RPBE on r2SCAN geometries predicts that copper interstitial in amorphous Hf₄₁Si₁₁N₄₈ (largest-void insertion with ionic relaxation, mean of the per-site values) (remark: the same calculation in r2SCAN missed its lab check; a learned potential made the glass; other atoms move most in some hops; some hops don't start from their lowest state; single hops understate the barrier to diffusion) has a barrier of the easiest single hop of 0.74 eV and a solution energy at the easiest hop's saddle (against bulk Cu) of 1.43 eV.
BEEF-vdW + harmonic transition-state theory on rescaled rev-vdW-DF2 geometries and vibrations predicts that outward diffusion of O at the stepped Ir(211) surface (the most weakly bound atom of an adsorbed layer of 9.6 O atoms/nm² (7 per cell), with the others left on the surface, from its most stable site up to 2.15 Å deep to that on the surface) (remark: not checked against measurements; metastable, as a structure with another adatom moved lies lower; rough, as the saddle is mainly a motion of other atoms; the saddle leads to a state with another adatom moved) has a log10 of the rate constant in s⁻¹ (200 °C) of 12.9, a log10 of the rate constant in s⁻¹ (300 °C) of 13.0 and a log10 of the rate constant in s⁻¹ (400 °C) of 13.0.
ωB97M-V//ωB97X-D3(BJ) gives the gas-phase reaction MoOCl₄ + N₂H₄ → MoO(NH₂NH)Cl₃ + HCl (remark: this method missed its lab check on transition metals' reaction enthalpies) a reaction enthalpy at 298 K of -63.8 kJ/mol, a Gibbs energy of reaction at 100 °C and 1 bar of -54.8 kJ/mol, a Gibbs energy of reaction at 200 °C and 1 bar of -52.7 kJ/mol, a Gibbs energy of reaction at 300 °C and 1 bar of -50.8 kJ/mol and a Gibbs energy of reaction at 400 °C and 1 bar of -49.1 kJ/mol.
transition-state theory on r2SCAN+rVV10 gives the reaction Ru(dmbd)(CO)3 → Ru(CO)3* + dmbd* (Ru(dmbd)(CO)3 = tricarbonyl(2,3-dimethylbutadiene)ruthenium) at a full inhibitor layer of acetylacetone (enol) (bound by Hacac → C5H7O2* + ½ H2; 3.4 per nm²), less one molecule per cell, on pristine TiN(100) (1.78 nm² surface unit cell, gas-phase pressure of 10 Pa) (remark: not checked against measurements; from a constrained structure, not a true saddle; its electronic state is in doubt; with estimated vibrations) a log10 of the prefactor of the reaction from the adsorbed state in s⁻¹ (250 °C) of 11.1 and a log10 of the rate constant of the reaction from the adsorbed state in s⁻¹ (250 °C) of -12.5.
ωB97M-V//r2SCAN+rVV10 with a CCSD(T) cluster correction gives the ligand transfer F* + SiCl3(CH3) → Cl* + SiFCl2(CH3), which hands Cl to a top Si atom (originally bonded to 3 O and 1 F) on crystalline SiO₂ in the α-cristobalite form, (101) face, with 4.9 F atoms/nm² (surface area of 1.63 nm² per cell) (remark: not checked against measurements) an adsorption energy before reaction (negative if bound) of -0.39 eV, a reaction energy (from the separated reactants to the separated products) of 0.03 eV, a reaction energy (from the separated reactants to the adsorbed products, before desorption) of -0.27 eV and a desorption energy of the gaseous product of 0.30 eV.
ωB97M-V//r2SCAN+rVV10 predicts that the ligand transfer F* + Si(CH3)4 → CH3* + SiF(CH3)3, which hands CH3 to a top Mg atom (originally bonded to 5 F) on MgF2(110) (1.58 nm² cell) (remark: not checked against measurements) has an adsorption energy before reaction (negative if bound) of -0.91 eV and a reaction energy (from the separated reactants to the adsorbed products, before desorption) of 0.89 eV.
RPBE predicts that LiTaO₃ (lithium tantalate) (No. 161) (structure type LiNbO₃, equal biaxial tensile strain parallel to (101̄0), stress-free along the normal) (remark: not checked against measurements; in r2SCAN an instability sets in before the peak) has an ideal biaxial strength (first peak of the true stress) of 7.87 GPa and an engineering biaxial strain at the peak stress of 6 %.
HSE06 on r2SCAN geometries predicts that an O atom (bonded to 2 In, 1 Ga and 1 Zn at 2.03 to 2.29 Å) in amorphous InGaZnO4 of low density (5.24 g/cm³) (defect-free, quenched sample 5) (remark: such values missed their lab check; a learned potential made the glass) has a quadrupole coupling C_Q of ¹⁷O of -1.82 MHz.
CCSD(T)//ωB97X-D3(BJ) predicts that the gas-phase electron-impact dissociative ionization e + IrHF → IrH⁺ + F + 2e (remark: not checked against measurements; a ground state's spin is unsure) has a thermochemical threshold energy at 0 K of 12.64 eV.
DD-RSH-CAM gives a Feᵢ center in InP (indium phosphide) (remark: a lower state may be missing; less sure for a partly filled d or f shell; this method missed its lab check) a transition level above valence band (+2/+1) of 1.41 eV and a transition level below conduction band (+2/+1) of 0.05 eV.
DD-r2SCAN gives Mo on Si's site in 3C-SiC (F-43m) (in its lowest form at each charge) (remark: not checked against measurements) an isotropic principal value of the elastic dipole (positive if it expands the crystal) (charge +2, Fermi level at the valence band top) of 7.3 eV.
HSE06-D3(BJ)//r2SCAN+rVV10 predicts that the reaction [C4H10O3P]H* + HfCl4 → [C4H10O3P]HfCl3* + HCl at a full inhibitor layer of butylphosphonic acid (bound by BuPO3H2 + OH* → PC4H10O3* + H2O; 4.5 per nm²) on hydroxylated monoclinic ZrO₂(1̄11) facet bearing 4.5 bridging OH groups per square nanometer (A = 1.33 nm² per cell) (remark: not checked against measurements; a chelated product may be lower; the reference layer relaxed to a lower form) has a reaction energy (from the separated reactants to the separated products) of 0.30 eV.
PBEsol + Landauer transport gives the asymmetric 27.8° grain boundary (2 -8 7)/(-10 4 1) (Σ13) in fluorite CoSi2 (remark: the same calculation in r2SCAN missed its lab check on pure metals' clean boundaries; a lower structure may exist; a form of nearly equal energy has another resistance) a specific resistance of 1.93 fΩ m², a mean electron reflection probability of 61.0 % and a Landauer conductance per area of 0.3162 ×10¹⁵ S/m².
CCSD(T)//ωB97X-D3(BJ) gives the unimolecular decomposition of InHBr₂(g) to InBr₂(g) and H(g) (remark: not checked against measurements) a bond dissociation energy at 0 K of 2.80 eV.
r2SCAN+rVV10 gives the etch step *NH2 + *NH → *N + NH3(g) (NH3 forming from NH2 and a neighbouring NH; once the site has reacted with 3 HCl) on pristine AlN(101̄0) surface (surface area of 0.93 nm² per cell) (remark: not checked against measurements; other bonds change too; the initial surface may have a lower form) a reaction energy (to the separated products, at the best site found) of 3.56 eV.
RPBE on rescaled rev-vdW-DF2 geometries gives subsurface interstitial P under the Ni-terminated δ-Ni2Si(100) surface (axes b < a < c, 1.9 P atoms/nm², most stable site up to 2.15 Å deep) (remark: the same calculation in rev-vdW-DF2 missed its lab check on pure metals; a host atom moved far off its site) an energy relative to P on the surface of 1.06 eV.
ωB97M-V//ωB97X-D3(BJ) predicts that the gas-phase dissociation GaMe2(AsH3) → GaMe2 + AsH3 (remark: not checked against measurements) has a bond dissociation energy at 0 K of 0.15 eV.
harmonic transition-state theory on rev-vdW-DF2 predicts that the reaction SiHN(C(CH3)(NCH(CH3)2))(CH(CH3)2)* → SiN(C(CH3)(NCH(CH3)2))(CH(CH3)2)* + H* on Cu(111) (remark: this method missed its lab check on barriers) has a log10 of the forward rate constant in s⁻¹ (200 °C) of 10.6, a log10 of the forward rate constant in s⁻¹ (300 °C) of 11.0, a log10 of the forward rate constant in s⁻¹ (400 °C) of 11.4 and a log10 of the backward rate constant in s⁻¹ (300 °C, per site at unit coverages) of 9.4.
HSE06 on r2SCAN geometries predicts that an O atom (bonded to 1 In, 1 Ga and 1 Zn; 3.03 Å from the defect) at interstitial H (charge -1; as H on metal; nearest metals Zn at 1.6 Å, Zn at 1.7 Å, Ga at 2.8 Å, Zn at 3.3 Å and Ga at 3.3 Å) in amorphous In-Ga-Zn-O (In:Ga:Zn = 2:1:2) (remark: such values missed their lab check; a learned potential made the glass; usually not the lowest form at this charge) has a quadrupole coupling C_Q of ¹⁷O of 5.09 MHz.
ωB97M-V//ωB97X-D3(BJ) gives the gas-phase electron-impact dissociative ionization Te(NH₂) + e⁻ → Te⁺ + NH₂ + 2e⁻ (remark: not checked against measurements) a thermochemical threshold energy at 0 K of 11.23 eV.
PBEsol on HSE06 geometries predicts that an Al_{Hf} center in monoclinic hafnia (charge +1, spin 1, about C1 symmetry, nucleus: O with 3 Hf at 2.05 to 2.15 Å, 4.65 Å from the atom with the most spin) (remark: a lower, rearranged state exists; the sign means little, as η is near 1) has a quadrupole coupling eQVzz/h of ¹⁷O of -1.11 MHz.
DD-PBE0 on HSE06 geometries gives a Cr_{In} center in bixbyite indium(III) oxide (No. 206) (charge +1, spin 1, on the In site with 6 O at a mean 2.19 Å, about C2 symmetry, nucleus: In with 6 O at 2.16 to 2.30 Å, 3.35 Å from the atom with the most spin, mean of 2 alike) a quadrupole coupling eQVzz/h of ¹¹⁵In of 198 MHz and a net spin on the atom (in its Voronoi cell) of 0.004 electrons.
DFT-PBEsol gives wurtzite-type GaN with beryllium substituted on 8.33% and germanium on 8.33% of the cation sites (fully relaxed Ga₄₀Be₄Ge₄N₄₈ supercell, one special quasi-random structure) (remark: not checked against measurements) a static permittivity perpendicular to c (at fixed strain) of 10.31 and a static permittivity along c (at fixed strain) of 11.58.
ωB97X-D3(BJ) gives gaseous SnCl3(O2CH)⁺ (doublet, rearranged, cation of: trichloro(formato)tin) a zero-point energy of 0.737 eV, a lowest harmonic wavenumber of 44 cm-1 and a highest harmonic wavenumber of 3037 cm-1.
ωB97M-V//ωB97X-D3(BJ) gives the gas-phase dissociative electron attachment e⁻ + SbMe2(NCO) → SbMe(NCO) + CH3⁻ (remark: not checked against measurements) a thermochemical threshold energy at 0 K of 2.48 eV.
B2GP-PLYP-D3(BJ)//ωB97X-D3(BJ) predicts that the gas-phase dissociative electron attachment e⁻ + GeMe2Cl → GeMe2⁻ + Cl (remark: not checked against measurements) has a thermochemical threshold energy at 0 K of 2.65 eV.
r2SCAN+rVV10 gives a freestanding (101̄0)-oriented film of wurtzite GaN (P63mc, 6 cation layers thick) (clean slab with optimized in-plane lattice vectors, areas as cleaved) (remark: not checked against measurements) a lower principal in-plane strain from the bulk's lattice (positive if tensile) of 0.28 %, a higher principal in-plane strain from the bulk's lattice (positive if tensile) of 0.69 % and an energy gained by relaxing the in-plane lattice of 0.8 meV per cation.
HSE06-D3(BJ)//r2SCAN+rVV10 with a ωB97M-V cluster correction predicts that the reaction AsH2C(CH3)3(g) → AsHC(CH3)3* + H* (dissociative adsorption) at the two atoms of one dimer (bare Si and bare Si) on H-terminated Si(001)-(2×1) except at the reaction site (A = 2.36 nm² per surface cell) (remark: not checked against measurements) has an adsorption energy before reaction (negative if bound) of -1.35 eV and a reaction energy (from the separated reactants to the product) of -2.84 eV.
optB88-vdW//rev-vdW-DF2 predicts that the conversion of adsorbed Mo(NH₃)Cl₂ to adsorbed Mo(HCl)(NH₂)Cl on Mo/N-terminated β-Mo₂N(001) (remark: the same calculation in rev-vdW-DF2 missed its lab check) has an activation barrier from the adsorbed reactant of 1.72 eV.
scalar-relativistic PBE0 predicts that a pair of neutral Sr and Ir atoms in vacuum (lowest state found, E(AB) − E(A) − E(B)) (remark: not checked against measurements) has an interaction energy (0.35 Å apart) of 9901.2 eV, an interaction energy (0.4 Å apart) of 6814.1 eV, an interaction energy (0.45 Å apart) of 4792.1 eV, an interaction energy (0.5 Å apart) of 3394.2 eV, an interaction energy (0.6 Å apart) of 1802.4 eV and an interaction energy (0.7 Å apart) of 1037.2 eV.
r2SCAN + Boltzmann transport with a constant mean free path gives Pd₂SrGe₂ (No. 139) (crystal structure from r2SCAN) (remark: this method missed its lab check; the bands' parts of the mean Hall coefficient nearly cancel, so unequal scattering could change even its sign) an ordinary weak-field Hall coefficient at 295 K (negative if electron-like) (field along a) of 0.196 ×10⁻¹⁰ m³/C, an ordinary weak-field Hall coefficient at 295 K (negative if electron-like) (field along c) of 0.770 ×10⁻¹⁰ m³/C and an ordinary weak-field Hall coefficient at 295 K (negative if electron-like) (averaged over directions) of 0.387 ×10⁻¹⁰ m³/C.
ωB97M-V/SMD//B3LYP-D4 predicts that the aqueous cleavage of the Mo-O bond of MoO2(OH)-OMoO2OH (a cluster model of MoO3) by HO2⁻ (keeping its O-O bond) (3 further explicit waters, etchant at 1 mol/L, a path on which the metal first binds the new group) (remark: this method missed its lab check; includes the metal's uptake of water; the metal may hold too few waters; forms with a further bridge, which can be much lower, were left out) has an electronic energy of the reactant complex relative to the separated reactants of -163.3 kJ/mol, an electronic energy of the first intermediate relative to the separated reactants (with the bond whole and a new group other than water on the metal) of -159.8 kJ/mol, an electronic energy of the second transition state relative to the separated reactants (H transfer) of -139.0 kJ/mol, an electronic energy of the second intermediate relative to the separated reactants (with the bond whole and a new group other than water on the metal) of -182.2 kJ/mol and an electronic energy of the product complex relative to the separated reactants of -151.2 kJ/mol.